According to SOGGA, Mn3NbIn8 (P3m1) (at 10 GPa) has a calculated Eg of 0.0 eV.

At the r2SCAN+D4 level, CSe2 (P42/mnm) shows a calculated Eg of 2.5 eV.

According to MN12-SX, C8H14O4 (P1) (at 0.5 GPa) has a calculated Eg of 6.8 eV.

According to r2SCANh, AgGaGeSe4 (#82) has a calculated Eg of 2.2 eV. Experimentally, AgGaGeSe4 (tetragonal) has a band gap of 2.27 eV.